DFT results

The (100) surface plane of tetragonal rutile vanadium dioxide (t_film = 11.5 Å) was studied in DFT (PBE), where its density of states within about 0.2 eV of the Fermi level equals 0.456 states/eV per atom, its spin polarisation near the Fermi level equals 96.07 % and its largest spin moment on one atom equals 1.016 μB.
The (10-11) surface plane of hcp aluminum (t_film = 10.9 Å) was studied in DFT (PBE), where its density of states within about 0.2 eV of the Fermi level equals 0.478 states/eV per atom.
Within DFT (PBE), FeVB2 [Amm2, orthorhombic] is found to have a density of states within about 0.2 eV of the Fermi level of 0.547 states/eV per atom, a mean Fermi velocity of 3.062 10⁵ m/s, a spin polarisation near the Fermi level of -9.92 %, a shear modulus (Hill average) of 190.6 GPa, a Young's modulus (Hill average) of 461.0 GPa and a largest spin moment on one atom of 1.560 μB.
Within DFT (PBEsol), the (010) surface of HfMoP2 [Imm2] (8.6 Å film) is found to have a density of states within about 0.2 eV of the Fermi level of 0.555 states/eV per atom.